| Compound | Symmetry | Case | Method | Remark | Formation energy from the elements [eV per atom] |
|---|---|---|---|---|---|
| ZrNbW2N4 | P-6m2 | - | rMS-RPBEl | doubtful: it includes the strain energy of another functional's geometry | -0.49 |
| monoclinic TiMo2Si3Ge3 | C2 | - | DFT (LDA) | doubtful: it includes the strain energy of another functional's geometry | -0.43 |
| tetragonal niobium tetratelluride | P4/mcc | - | DFT-r2SCAN | - | -0.36 |
| tetragonal Zr2Co2Al | P4/mbm | - | r²SCAN+rVV10 | - | -0.33 |
| rhombohedral tin ditelluride | R-3m | ultrathin sheet, 1 ML | rev-vdW-DF2 | - | -0.05 |
| orthorhombic LuNiIn2 | Cmcm | - | r²SCAN+rVV10 | - | -0.50 |
| tetragonal Sr3Mg3CdLa | I4mm | - | DFT-PBEsol | - | -0.12 |
| trigonal Fe2Co2PtNi | P-3m1 | - | PET-OMat-S (machine-learned potential) | - | -0.06 |